DFT results

1. trisilylamine adsorbed on amorphous Al2O3 with 7.2 OH per nm², intact molecule, surface coverage 0.90 nm^-2: r2SCAN+rVV10 (remark: one small patch, and a learned potential made the glass; the surface is metastable, as it has a lower form) minimum non-bonding separation of adsorbate Si from surface O 2.68 Å, largest change in Si-H bond length on adsorption 0.016 Å, largest change in Si-N bond length on adsorption 0.010 Å
2. SiF4 adsorbed on α-cristobalite SiO2(101) with 4.9 single silanols per nm², coverage 0.61 per nm², intact: r2SCAN+rVV10 minimum non-bonding separation of adsorbate Si from surface O 3.00 Å, largest change in Si-F bond length on adsorption 0.004 Å